zinc-blende mercury(II) selenide(110) surface, film thickness 15.5 Å; HSE06; calculated minimum vertical band gap: 0.678 eV [expt.: bulk HgSe (F-43m): band gap 0.0 eV (zero-gap material)]
yttrium orthoscandate(100) surface (Pnma), film thickness 11.5 Å; PBE; calculated minimum vertical band gap: 3.421 eV
Sn3Se2S4 (P-1); HSE06@PBE; calculated minimum vertical band gap: 2.016 eV
NaCl-type lithium iodide(110) surface, film thickness 10.5 Å; HSE06@PBE; calculated minimum vertical band gap: 4.462 eV [expt.: bulk LiI (Fm-3m): band gap 5.9 eV]
In2GaAlSe6 (Cm), sheet, 2 layers; HSE06@PBE; calculated minimum vertical band gap: 1.827 eV
orthorhombic BaF2 (Pnma), (001) surface, 16.0 Å film; HSE03; calculated minimum vertical band gap: 7.329 eV [expt.: bulk BaF2 (fluorite, Fm-3m): smallest direct gap 11.0 eV (single crystal, Γ15-Γ1 interband transition, above exciton peak, reflection spectra)]
GaAlAs2 (Pmn2_1); LDA; calculated minimum vertical band gap: 1.032 eV
Ga4AlAs5 (I-4); PBE; calculated minimum vertical band gap: 0.477 eV [expt.: Al0.2Ga0.8As (alloy, F-43m): band gap 1.76 eV (film, low temperature, -400 mV bias, photocurrent onset)]